DFT results

Formula & Space group & System & Method & Remark & Result \\
\hline
V$_{2}$S$_{3}$ & R$\bar{3}$c & at 4 GPa & LDA & - & near-Fermi-level density of states (DOS, window half-width ≈ 0.2 eV) 0.398 states/eV per atom \\
PdAl2 & Fm-3m & - & PET-MAD-S 1.6 (machine-learned potential) & - & volume 17.3 A^3/atom \\
VF$_{2}$Cl$_{2}$ & P2/c & at 6 GPa & rVV10 & without LO-TO splitting & highest Γ-point phonon frequency 598 cm^-1 \\
SrAlInSnO$_{6}$ & R3 & - & r²SCAN+D3(BJ)-ATM & - & ε$_{s}$ 11.6 \\
ordered GaAs$_{0.5}$Sb$_{0.5}$ & P3m1 & - & MACE-MPA-0 (machine-learned potential) & without LO-TO splitting & highest Γ-point phonon frequency 233 cm^-1 \\
ordered Cs$_{1.5}$Rb$_{0.5}$LiP & Pm & - & PBEsol & doubtful & hole effective mass m$_{h}$* harmonically averaged over directions 1.516 m0 \\
TaAu2Al & P63/mmc & - & r²SCAN+SOC & - & near-Fermi-level density of states (DOS, window half-width ≈ 0.2 eV) 0.501 states/eV per atom \\
LaYNiCu & Amm2 & - & LDA & - & near-Fermi-level density of states (DOS, window half-width ≈ 0.2 eV) 0.845 states/eV per atom \\